{"formula": "cubic NaBr(100) on a tetragonal LaOBr(001) substrate", "xc": "r²SCAN+rVV10 with HSE06 band edges", "ΔEv (NaBr relative to LaOBr) [eV]": 0.390, "ΔEc (NaBr relative to LaOBr) [eV]": 0.703}
{"formula": "cubic Rb₂PtCl₆(100) on a cubic YN(100) substrate", "xc": "r²SCAN+rVV10 with HSE06 band edges", "ΔEv (Rb₂PtCl₆ relative to YN) [eV]": -1.93, "ΔEc (Rb₂PtCl₆ relative to YN) [eV]": 0.0165}
{"formula": "cubic AgBr(100) on a cubic ZnSe(100) substrate", "xc": "r²SCAN+rVV10 with HSE06 band edges", "ΔEv (AgBr relative to ZnSe) [eV]": -0.787, "ΔEc (AgBr relative to ZnSe) [eV]": -1.18}
{"formula": "cubic KCl(100) on a monoclinic As₂Se₃(010) substrate, coincidence cell 2", "xc": "r²SCAN+rVV10 with HSE06 band edges", "ΔEv (KCl relative to As₂Se₃) [eV]": -1.78, "ΔEc (KCl relative to As₂Se₃) [eV]": 2.85}